Calculated properties

- bare Mo(110), band of the Zn-C stretch of CH2 bonded to C and Zn (one mode per cell) at the reacting site after the step ZnEt2 → ZnEt* + Et*, 1.1 nm² cell: rev-vdW-DF2 (remark: not checked against measurements; the product may have lower forms) surface-normal component of the infrared intensity per cell 5.1 km/mol
- Mg impurity at the hcp Ru (20-21)[1-210] symmetric tilt GB, substituting for Ru, 4.18 solute atoms per nm²: LAK + Landauer transport (remark: the same calculation in r2SCAN missed its lab check on pure metals' clean boundaries; may not be converged) RA_doped − RA_clean 0.338 fΩ m², specific resistance (resistance × area) 0.804 fΩ m², mean electron reflection probability 54.7 %, Landauer conductance per unit area 0.6809 ×10¹⁵ S/m²
- MgO(100) after 5.7 per nm² O-to-2 Cl replacements on the bare surface, recoil ejection of MgCl from the surface, kick along the outward normal to the group MgCl as a whole with ligands that it shared with its neighbours, which has 5 Mg-Cl and 1 Cl-Mg bonds to the surface and whose Mg lies 1.42 Å below the highest atom, 1.41 nm² cell at 0 K, one trajectory after a recoil of 7.92 eV, the departing fragment being the kicked atoms with any ligands that hung on them, less any that have broken away: r²SCAN molecular dynamics backward pull on the departing fragment at 88.63 fs 2.34 eV/Å, backward pull on the departing fragment at 113.99 fs 1.33 eV/Å, backward pull on the departing fragment at 140.81 fs 0.01 eV/Å, backward pull on the departing fragment at 170.06 fs 0.99 eV/Å, backward pull on the departing fragment at 208.69 fs 0.93 eV/Å, backward pull on the departing fragment at 258.55 fs -0.50 eV/Å
- a single Ni adatom at an A step (with a square microfacet) of Mg(0001): RPBE (remark: the same calculation in r2SCAN+rVV10 missed its lab check on metal adatoms; the adatom is metastable, as it's lower once it enters or rearranges the surface) adsorption energy of the adatom attached to the step from the lower terrace, free-atom reference (negative = bound) -3.624 eV
- diamond-cubic Ge (space group No. 227), Ti at an interstitial site, at the measured lattice, charge +2, spin 1, about C3v symmetry, nucleus: Ge with 4 Ge at 2.44 to 2.45 Å, 6.18 Å from the atom with the most spin, mean of 3 alike: HSE06 (remark: the isotropic part lacks core polarization) ⁷³Ge Fermi contact hyperfine interaction -1.31 MHz, ⁷³Ge dipolar hyperfine constant T (A∥ = a_iso + 2T) -0.06 MHz
- near-interface Sn_Ga in a-SiO2/a-InGaZnO4 (model 2), 6.3 Å into the amorphous InGaZnO4 from interface 1, at a site bonded to 4 O: HSE06 (remark: one site in one model; shallow levels aren't counted) thermodynamically stable charge state for all Fermi levels in the gap of amorphous InGaZnO4 1 e
- amorphous Ga-Zn-O with Ga:Zn = 1:5, nearest metal to an H on metal at an O vacancy holding two H (charge +2): HSE06 on r²SCAN geometries (remark: such values missed their lab check; a learned potential made the glass; some sites include a lasting rearrangement of the glass) absolute ⁷¹Ga C_Q (mean of 4 sites where that metal is Ga) 10.3 MHz, min abs(C_Q) of ⁷¹Ga for 4 sites with Ga as that atom 7.7 MHz, largest absolute ⁷¹Ga NQCC (C_Q) across 4 sites where that atom is Ga 13.9 MHz, 1σ dispersion of the absolute quadrupole coupling constant C_Q of gallium-71 over 4 sites occupied by gallium 2.9 MHz
- aqueous reaction S(O)2(OH)(OOH) + H16Si10 (SMILES [SiH2]1[SiH]2[SiH2][SiH]3[SiH2][SiH]1[SiH2][SiH]([SiH2]2)[SiH2]3) → H2SO4 + H16OSi10 (SMILES O[Si]12[SiH2][SiH]3[SiH2][SiH]([SiH2][SiH]([SiH2]3)[SiH2]1)[SiH2]2), undissociated molecules at 1 mol/L in pure water, no explicit solvent: ωB97M-V/SMD//B3LYP-D4 (remark: checked against only a few measurements) ΔG_rxn at 25 °C -417.1 kJ/mol, electronic energy difference ΔE_el (products minus reactants) -423.6 kJ/mol
- cubic Ga3AlP4 (space group No. 215), Fe at an interstitial site, an ordered alloy: r2SCAN Q_Bader(Fe), q = +2 0.76 e, Q_Bader(Fe), q = +1 0.55 e, Q_Bader(Fe), q = 0 0.28 e
- amorphous In-Zn-O with In:Zn = 1:1, In atom (bonded to 6 O; 3.46 Å from the defect) at interstitial H (charge -1; as H on metal; nearest metals In at 1.9 Å, In at 2.0 Å, In at 2.6 Å, In at 3.2 Å and In at 3.5 Å): r2SCAN (remark: not checked against measurements; a learned potential made the glass; usually not the lowest form at this charge; without the cell's charged background, about 0.2 eV higher per unit of positive charge; with the core hole its sign may differ) initial-state In 1s core-level binding energy shift relative to the In average in the defect-free film -0.06 eV, ΔE_B(In 1s, initial state) with respect to the same site in the defect-free cell 0.06 eV
- CH3OH surface species on a Ni2Al3(10-11) slab with aluminum termination: detailed balance with unit sticking on rev-vdW-DF2 (remark: this method missed its lab check on binding energies) log10 of the desorption rate constant in s⁻¹ at 200 °C 6.8, log10 of the desorption rate constant in s⁻¹ at 300 °C 8.3, log10 of the desorption rate constant in s⁻¹ at 400 °C 9.4
- adsorbed Co monomer on two Co monolayers grown pseudomorphically on Rh(111): transition-state theory on RPBE with PBEsol's prefactor (remark: not checked against measurements; it's partly embedded in the top layer; the added element's arrangement is assumed; only a scale, as the barrier is under 3 kT) hop frequency per pathway in the easiest direction at 250 °C 4.1e+11 s⁻¹, hop frequency per pathway in the easiest direction at 400 °C 7.7e+11 s⁻¹
- amorphous multicomponent oxide with In, Ga and Zn cations in a mole ratio of 1:4:1, O atom (bonded to 2 Ga and 1 Zn; 3.23 Å from the defect) at interstitial H (charge +1; as a hydroxyl; nearest metals Zn at 2.5 Å, Ga at 2.5 Å, Ga at 2.6 Å, Zn at 2.6 Å and Ga at 2.7 Å): r2SCAN (remark: not checked against measurements; a learned potential made the glass; without the cell's charged background, about 0.2 eV higher per unit of positive charge; with the core hole its sign may differ) initial-state O 1s core-level binding energy shift relative to the O average in the defect-free film -0.20 eV, ΔE_B(O 1s, initial state) with respect to the same site in the defect-free cell 0.40 eV
- monolayer GaSe-type AlSe on a polar monolayer of CuInP2Se6, √3×√3 on 1×1 cells, rotated by 30°, the polar layer strained to fit, the polar layer's dipole towards GaSe-type AlSe, which lies on its side with the Cu: rev-vdW-DF2 (remark: not checked against measurements; sensitive to the choice of valence shells) binding energy between the layers 17.49 meV/Å^2, vdW gap d_vdW (atomic plane to atomic plane) 3.230 Å
- orthorhombic HfO2 (space group No. 29), (100) cleavage, polar orthorhombic structure, axes b < c < a, cut between atomic planes 0.17 Å apart, with O outermost on both sides, reconstructed in a cell of 7.13 × 7.13 Å: HSE06 on r²SCAN geometries (remark: not checked against measurements; may depend on the slab's thickness; not fully relaxed) relaxed work of separation W_sep for the lowest-energy structure found with r2SCAN (both surfaces combined) 3.03 J m-2
- P absorbed interstitially beneath the Si-terminated (021) surface of C49 TiSi2, axes a < c < b, 1.2 P atoms/nm², most stable site 2.37 to 4.73 Å deep: rev-vdW-DF2 (remark: the real surface would probably be partly covered by its own adatoms; metastable, as a structure with a displaced host atom lies over 1 eV lower) height h of P above the top atoms of the bare surface -5.54 Å, nearest-neighbor P–Si distance 2.11 Å, nearest-neighbor P–Ti distance 2.18 Å, Bader charge on P -1.72 e
- clean (010) face of β-Ga2O3, reaction NH3 → NH2* + H* (dissociative adsorption), 1.37 nm² cell: transition-state theory on rev-vdW-DF2//r²SCAN+rVV10 (remark: r2SCAN+rVV10 missed its lab check on barriers) log10[k(100 °C)/s⁻¹], starting from the adsorbed state 3.1, log10[k(200 °C)/s⁻¹], starting from the adsorbed state 5.1, log10[k(300 °C)/s⁻¹], starting from the adsorbed state 6.4, log10[k(400 °C)/s⁻¹], starting from the adsorbed state 7.3
- gas-phase abstraction TaH3Cp2 + NH2 → TaH2Cp2 + NH3: ωB97M-V//ωB97X-D3(BJ) (remark: this method missed its lab check on activation energies; strong spin-orbit coupling is left out) enthalpy of the doublet transition state relative to the separated reactants at 298 K -10.3 kJ/mol
- amorphous multicomponent oxide with In, Ga and Zn cations in a mole ratio of 3:2:1, In atom (with a share of the trapped electrons; neighbours O at 2.12, 2.24, 2.25, 2.34 and 2.36 Å; nearest metal In at 2.87 Å; 3.97 Å from the defect) at interstitial H (charge -1; as a hydroxyl; nearest metals Ga at 2.3 Å, Zn at 2.6 Å, In at 2.7 Å, Ga at 2.7 Å and Ga at 3.0 Å): HSE06 on r²SCAN geometries (remark: such values missed their lab check, which had only other elements; a learned potential made the glass; it may ionize in a larger cell; metals trap two of the electrons, and in HSE06 such forms are almost never as stable as charge +1) QCC C_Q for In-115 -285 MHz, quadrupolar asymmetry parameter η_Q 0.50
- O diffusion along the coincidence interface of Cu(111) with C-terminated 3C-SiC(-1-1-1), matched at 13:9 surface cells, rotated by 13.9°, SiC strained by -1.4% and -1.4%: RPBE (remark: the same calculation in r2SCAN missed its lab check; an idealized interface) energy difference between substitutional O and the most stable state of O there 0.00 eV, energy of the O interstitial relative to the lowest-energy O configuration there 0.20 eV
- diamond (C), Y on a lattice site, charge 0, spin 1/2, about Cs symmetry, nucleus: C with 4 C at 1.51 to 1.56 Å, 2.2 Å from the atom with the most spin, mean of 2 alike: PBEsol on HSE06 geometries ¹³C Fermi contact term a 23.1 MHz, dipolar ¹³C hyperfine coupling constant T (A∥ = a_iso + 2T) 2.46 MHz, Voronoi spin population of the atom 0.021 electrons
- amorphous In-Zn oxide (In:Zn = 1:3), O atom (bonded to 4 Zn; 3.78 Å from the defect) at an O vacancy with one H 4.1 Å away (charge -1; as H on metal; the missing O was bonded to 1 In and 3 Zn; the metals nearest to the vacant site are In at 1.4 Å, Zn at 1.8 Å, Zn at 2.1 Å, Zn at 2.7 Å and Zn at 3.3 Å): LAK on r²SCAN geometries (remark: such values missed their lab check; a learned potential made the glass; it may ionize in a larger cell; metals trap two of the electrons, and in HSE06 such forms are almost never as stable as charge +1) ¹⁷O quadrupole coupling constant (C_Q) 3.16 MHz
- aqueous conversion of [Cu(C10H13N2O8)]⁻ (octahedral, doublet, ligand bound by 2 amine N and 4 carboxyl O, protonated at carboxyl O) to [Cu(C10H13N2O8)(H2O)]⁻ (octahedral, doublet, ligand bound by 2 amine N and 3 carboxyl O, protonated at carboxyl O), balanced by liquid water; ligand, in any protonation state: ethylenediaminetetraacetate: ωB97M-V/SMD//B3LYP-D4 with 12 explicit outer waters and a learned potential's vibrations (remark: not checked against measurements; unsure by about 10 kJ/mol) standard Gibbs free energy change at 25 °C 13.0 kJ/mol
- amorphous SiOCN with 11 at.% H (Si40O40N18C10H14 model), reaction Si-O + H2S → Si-SH + H-O of one molecule with one Si-O bond, at one 1.62 Å bond picked as typical, with the attacked Si bonded to 3 O and 1 N, and the leaving O to 2 Si at an angle of 120° to the bond: PBE0-D3(BJ) on r²SCAN+rVV10 geometries (remark: the glass is a bond-switching model; the attacked bond doesn't fully break) computed E_LUMO − E_HOMO at Γ for the TS cell 5.42 eV, computed supercell band gap at Γ in the product state 5.97 eV
- IrO2/o-Hf0.5Zr0.5O2/IrO2 stack in short circuit ((001)-oriented Pca2_1 film, O-terminated (100) electrodes), 8 cation planes thick, ordered alloy, rutile IrO2 strained to fit the film, abrupt single-domain model, polarization counted from cubic fluorite, with 1 O added for each outermost cation at its top interface, polarized toward the top interface: r²SCAN+rVV10 (remark: not checked against measurements; carriers spilled into the film in r2SCAN+rVV10, so barriers and fields reflect a pinned band edge, not the interface) out-of-plane E-field in the film (negative if depolarizing) 7.8 MV/cm
- amorphous In-Zn-O with In:Zn = 1:5, In atom (neighbours O at 2.03, 2.10, 2.12 and 2.20 Å; nearest metal Zn at 2.86 Å; 1.77 Å from the defect) with the most spin in its sphere at an O vacancy with one H 3.3 Å away (charge 0; as H on metal; the missing O was bonded to 4 Zn; the metals nearest to the vacant site are In at 1.8 Å, Zn at 2.0 Å, Zn at 2.1 Å, In at 2.5 Å and Zn at 3.4 Å): r2SCAN (remark: not checked against measurements; a learned potential made the glass; it may ionize in a larger cell; this method's Ga and In couplings were 30 to 70% too small in two measured radicals; the isotropic part lacks core polarization; this form is never the stable one in HSE06) isotropic hyperfine constant A_iso of ¹¹⁵In 1024 MHz, ¹¹⁵In hyperfine coupling tensor principal component (smallest in magnitude) 958 MHz, ¹¹⁵In A-tensor principal value (middle by absolute value) 959 MHz, ¹¹⁵In hyperfine coupling tensor principal component (largest in magnitude) 1154 MHz
- α-Al2O3, substitutional Ga impurity at the Al site adjacent to an O interstitial, charge +1, spin 1/2, about C1 symmetry, nucleus: Al with 6 O at 1.76 to 1.96 Å, 1.77 Å from the atom with the most spin: DD-PBE0 on HSE06 geometries (remark: the isotropic part lacks core polarization) ²⁷Al Fermi contact coupling A_iso -18.0 MHz, ²⁷Al dipolar hyperfine coupling b (A_∥ = a_iso + 2b) 1.89 MHz
- amorphous In-Zn oxide (In:Zn = 1:2), Zn atom (bonded to 5 O; 3.88 Å from the defect) at an O vacancy (charge 0; the missing O was bonded to 4 Zn; nearest metals Zn at 1.4 Å, Zn at 1.6 Å, Zn at 1.7 Å, Zn at 2.3 Å and Zn at 3.1 Å): r2SCAN (remark: not checked against measurements; a learned potential made the glass; with the core hole its sign may differ) initial-state Zn 1s core-level binding energy shift relative to the Zn average in the defect-free film 0.21 eV, ΔE_B(Zn 1s, initial state) with respect to the same site in the defect-free cell 0.12 eV
- AlN (space group No. 186), ordered alloy with Sb substituting for 1 of 8 N atoms, wurtzite structure, neutral Al8N7Sb cell of symmetry P3m1, in shear on (10-10) along [-12-10], other stresses relaxed: r2SCAN length of the most stretched Al–N bond at 0% shear strain 1.996 Å, length of the most stretched Al–N bond at 1.4% shear strain 2.003 Å, length of the most stretched Al–N bond at 3.5% shear strain 2.014 Å, length of the most stretched Al–N bond at 7% shear strain 2.037 Å, length of the most stretched Al–N bond at 10.5% shear strain 2.068 Å, length of the most stretched Al–N bond at 14% shear strain 2.116 Å
- pristine (110) face of NiAl, ordered monolayer of the thiol C4H10S (R-SH → RS* + ½ H2, R = butyl), 4.33 molecules per nm², 1 per cell: optB88-vdW on rev-vdW-DF2 geometries (remark: not checked against measurements) grafting energy per molecule from the vapour onto the ungrafted surface (favourable when negative) -1.53 eV
- Ag at the coincidence interface of Mo(110) with N-terminated WC-type TaN(0001), one solute atom per 1.05 nm², matched at 15:14 surface cells, rotated by 0.4°, TaN strained by 1.4% and -0.7%: PBEsol (remark: the same calculation in r2SCAN missed its lab check; an idealized interface, with no sites tried inside the TaN; the fracture surfaces are metastable) Rice-Wang strengthening energy per solute atom (positive = strengthening, negative = embrittling), solute remaining on the Mo surface -1.76 eV
- nitrogen vacancy (V_N) in the vicinity of the SiO2/GaN(1-100) interface, 0.5 Å into the GaN from interface 1, at a site bonded to 3 Ga + 1 Si: TASK (remark: one site in one model; the same calculation in HSE06 missed its lab check) effective correlation energy U_eff at charge state -2 0.60 eV